Calculated properties

We ran DFT-HSE06 on RbLiOsO4 (space group I-4) and found that its computed least direct gap is 2.58 eV, its computed band gap with spin-orbit coupling is 2.42 eV and its computed least direct gap with spin-orbit coupling is 2.45 eV.
When Hg2W2O7 (space group P2/c) is calculated with DFT-r2SCAN, the computed least direct gap is 2.94 eV and the computed band gap with spin-orbit coupling is 2.47 eV.
We ran DFT-HSE06 on NdH2I (space group R-3m) (remark: 4f levels left out) and found that its computed least direct gap is 2.66 eV, its computed band gap with spin-orbit coupling is 2.35 eV and its computed least direct gap with spin-orbit coupling is 2.60 eV.
We ran DFT-HSE06 on Fr5IBr4 (space group Immm) and found that its computed least direct gap is 4.50 eV, its computed band gap with spin-orbit coupling is 4.23 eV and its computed least direct gap with spin-orbit coupling is 4.27 eV.
We ran DFT-HSE06 on RbKCd2P2 (space group P-3m1) and found that its computed least direct gap is 1.06 eV and its computed band gap with spin-orbit coupling is 1.04 eV.
When Pb2CuO2Cl2 (space group I4/mmm) is calculated with DFT-HSE06, the computed least direct gap is 2.71 eV and the computed band gap with spin-orbit coupling is 2.72 eV.
When C14H16O2 (space group P-1) is calculated with DFT-HSE06, the computed least direct gap is 5.69 eV and the computed band gap with spin-orbit coupling is 5.69 eV.
When PbPt(SO4)2 (space group C2/m) is calculated with DFT-HSE06, the computed least direct gap is 3.77 eV, the computed band gap with spin-orbit coupling is 3.63 eV and the computed least direct gap with spin-orbit coupling is 3.66 eV.